Simulation summary

| Compound | Symmetry | Case | Method | Remark | Result |
|---|---|---|---|---|---|
| hexagonal ThMgZn4 | P6/mmm | - | r2SCAN | - | quadrupole coupling size (Mg) 4.16 MHz; highest NQR line (Mg) 1.25 MHz; field gradient Vzz (Zn) 3.25 ×10²¹ V/m²; field gradient's asymmetry (Zn) 0.00; quadrupole coupling size (Zn) 9.58 MHz; highest NQR line (Zn) 2.87 MHz |
| SnSi2S6 | C2/c | - | r2SCAN | - | mean electron effective mass 1.10 electron masses |
| tetragonal Au4InSn2Bi | I4/mmm | - | r2SCAN | - | unscreened plasma energy of free electrons 8.21 eV; least unscreened plasma energy over polarisations 8.13 eV; lowest plasmon 10.03 eV; plasmonic quality −ε1/ε2 at 633 nm 1.6; sunlight absorbed by an opaque piece 14 %; daylight through a 10 nm film 18 % |
| orthorhombic MnRuSi2 | Pmma | - | r2SCAN | - | mean Bader basin volume (Mn) 10.6 Å³; mean Bader basin volume (Ru) 15.2 Å³; mean Bader basin volume (Si) 10.2 Å³ |
| cubic RuSn | Pm-3m | - | r2SCAN | metallic, and in good metals electrons carry most of the heat | bulk over shear modulus 2.76; longitudinal sound speed 5.08 km/s; transverse sound speed 2.51 km/s; mean sound speed 2.82 km/s; Debye temperature 329 K; minimum lattice thermal conductivity 0.87 W/(m K) |
| Ta2Ni2Rh | P4/mbm | - | r2SCAN | - | interband ε2 (3 eV) 25; interband ε2 (5 eV) 12 |
| monoclinic K2BaZn2S4 | C2/m | - | HSE06 | - | calculated band gap 3.11 eV |
| monoclinic La6PtP2S3 | C2/m | - | r2SCAN+rVV10 | - | hydrostatic bulk modulus 78.0 GPa |
| tetragonal Sr2Ag4ZnIn3 | P-4m2 | - | r2SCAN | - | formation energy -0.28 eV per atom |
| monoclinic LiCrGeTe3 | P2_1/m | - | HSE06 | - | calculated least direct gap 0.96 eV; calculated band gap with spin-orbit coupling 0.61 eV |
| cubic Ni20Ga3B6 | Fm-3m | - | r2SCAN | - | field gradient Vzz (B) 0.31 ×10²¹ V/m²; field gradient's asymmetry (B) 0.00; quadrupole coupling size (B) 0.303 MHz; highest NQR line (B) 0.152 MHz |
| orthorhombic Ba2CuSnS5 | Cmc2_1 | Sn-119 Moessbauer spectrometry | r2SCAN+rVV10 | - | isomer shift against CaSnO3 or SnO2 (Sn) 1.28 mm/s; quadrupole splitting (Sn) 1.02 mm/s; field gradient Vzz (Sn) -12.1 ×10²¹ V/m²; field gradient's asymmetry (Sn) 0.26 |
| tetragonal Y2ScZrO | P4/mmm | - | r2SCAN | - | mean Bader basin volume (Y) 21.0 Å³; mean Bader basin volume (Sc) 19.7 Å³; mean Bader basin volume (Zr) 33.9 Å³; mean Bader basin volume (O) 12.3 Å³ |
| BaRhAs2 | Cmcm | - | r2SCAN | - | plasma frequency 3.54 eV; rms Fermi velocity 4.92 ×10⁵ m/s; resistivity times mean free path 20.9 ×10⁻¹⁶ Ω m²; lowest plasma frequency 2.67 eV; highest plasma frequency 4.35 eV; resistivity times mean free path along best axis 15.3 ×10⁻¹⁶ Ω m² |
| C13H13Cl2CuN3OS | P-1 | - | r2SCAN+rVV10 | - | field gradient Vzz (Cu) -11.0 ×10²¹ V/m²; field gradient's asymmetry (Cu) 0.62; quadrupole coupling size (Cu) 58.4 MHz; highest NQR line (Cu) 31.0 MHz; field gradient Vzz (O) 11.6 ×10²¹ V/m²; field gradient's asymmetry (O) 0.92 |
| orthorhombic In5Sb | Cmmm | - | r2SCAN | - | states at the Fermi level per eV per atom of its element (In 5s) 0.086; states at the Fermi level per eV per atom of its element (In 5p) 0.42; states at the Fermi level per eV per atom of its element (Sb 5s) 0.045; states at the Fermi level per eV per atom of its element (Sb 5p) 0.42 |